## InGaZnO₄ (IGZO) (space group P2/m), nearest-neighbor Al_Ga–Sn_In pair, row-ordered Ga/Zn, charge state +1, at the In site coordinated by 6 O (2.17–2.23 Å)
r²SCAN results
remark: such values missed their lab check, which had only other elements
initial-state ΔBE(Ga 2p) vs. defect-free crystal (single atom at r = 3.7 Å from defect center): 0.25 eV
initial-state In 3d core-level binding-energy shift relative to the perfect crystal, averaged over 2 atoms 3.8 Å from the defect center: 0.43 eV
initial-state ΔBE(Ga 2p) vs. defect-free crystal (single atom at r = 4.1 Å from defect center): 0.29 eV
initial-state Zn 2p core-level binding-energy shift relative to the perfect crystal, averaged over 2 atoms 4.8 Å from the defect center: 0.29 eV

## GaN (gallium nitride), point defect Liᵢ, net charge +1 e
r²SCAN results
remark: such values missed their lab check, which had only other elements
initial-state Ga 2p core-level binding-energy shift relative to the perfect crystal, averaged over 3 atoms 2.3 Å from the defect center: 0.69 eV
initial-state Ga 2p core-level binding-energy shift relative to the perfect crystal, averaged over 3 atoms 2.4 Å from the defect center: 0.61 eV

## β-gallium oxide (space group C2/m), point defect Zn_Ga, q = -1, 6-fold coordinated Ga site, host Ga–O bond lengths 1.94–2.07 Å
r²SCAN results
remark: such values missed their lab check, which had only other elements
initial-state Ga 2p core-level binding-energy shift relative to the perfect crystal, averaged over 2 atoms 3.0 Å from the defect center: -0.51 eV
initial-state Ga 2p core-level binding-energy shift relative to the perfect crystal, averaged over 2 atoms 3.1 Å from the defect center: -0.46 eV
initial-state ΔBE(Ga 2p) vs. defect-free crystal (single atom at r = 3.2 Å from defect center): -0.36 eV
initial-state Ga 2p core-level binding-energy shift relative to the perfect crystal, averaged over 4 atoms 3.3 Å from the defect center: -0.43 eV

## GaAs (gallium arsenide), point defect Wᵢ, net charge 0 e
r²SCAN results
remark: such values missed their lab check, which had only other elements; one k-point can split like atoms by about 0.3 eV
initial-state Ga 2p core-level binding-energy shift relative to the perfect crystal, averaged over 4 atoms 2.6 Å from the defect center: -0.30 eV
initial-state Ga 2p core-level binding-energy shift relative to the perfect crystal, averaged over 5 atoms 4.7 Å from the defect center: -0.02 eV